First-principles data

crystal; symmetry; method; formation energy per atom [eV per atom]; expt.
D019 Ni3Sn; -; DFT-PBE; -0.17; formation enthalpy -99.6 kJ/mol (LT, 298 K, nominal composition Ni0.74Sn0.26, tin solution calorimetry)
Bi1 Pt3 Se5; P31c; DFT-r2SCAN; -0.40; -
Au1 Cs1 Se1; Cmcm; r2SCAN+rVV10; -0.86; -
Bi2 Co1 Ti4; I4/mcm; DFT-r2SCAN; -0.33; -
SrPtO3; R-3; DFT-r2SCAN; -1.62; -
BaRh2B2C; I4/mmm; DFT-r2SCAN; -0.26; -
Cd1 Na2 S2; Iba2; DFT-r2SCAN; -1.08; -
Be1 O2 Pb1; P3_121; r2SCANh; -1.81; -
Mg3 P4 Sn2 Te1; P1; r2SCANh; -0.51; -
F7 Rb4; I23; DFT-r2SCAN; -2.12; -
Ba1 Fe2 S3; Cmcm; r2SCAN+rVV10; -1.24; -
NiFeN; P4/mmm; DFT-r2SCAN; -0.03; -
barium tellurite; P2_1/m; DFT-r2SCAN; -2.10; -
Cs3NaTe; Pm-3m; DFT-PBE; -0.53; -
B2 O3 Ti4; P-3m1; DFT-PBE; -1.89; -
Cs2 P3; Fmmm; DFT-PBE; -0.51; -
Ag3SbS4; P3121; DFT-r2SCAN; -0.15; -
CsCl-type TaW; -; DFT-r2SCAN; -0.10; -
S2 Se1 Y2; Fddd; DFT-r2SCAN; -2.33; -
potassium metatitanate; Cmc2_1; DFT-PBE; -2.44; K2TiO3 (Cmcm): formation enthalpy -1610 kJ/mol
F7 Mn2 Rb3; I4/mmm; r2SCAN+U; -3.02; -
Ni4 Os3 Ta5; P4/mmm; DFT-r2SCAN; -0.32; -
matlockite-type barium fluoride iodide; P4/nmm; optB86b-vdW; -3.04; -
K2 O9 V4; P-1; r2SCAN+U; -2.46; -